DFT results

Q: What does r²SCAN+rVV10 on rescaled PBEsol geometries give for (0001) cleavage with Se replacing Co atoms at the fracture plane in cobalt (Co) (P63/mmc) (4.78 Se atoms/nm² (1 per 4 primitive surface cells), charge-neutral supercell, cleaved between atomic layers 1.98 Å apart) (remark: not checked against measurements)?
A: The change in rigid work of separation per Se atom relative to the pure crystal is -2.10 eV, the maximum traction under rigid separation (estimated at the PBEsol peak-traction opening) is 23.4 GPa and the relative shift of the maximum traction from the pure-crystal value, estimated at the opening of maximum traction in PBEsol is -36.5 %.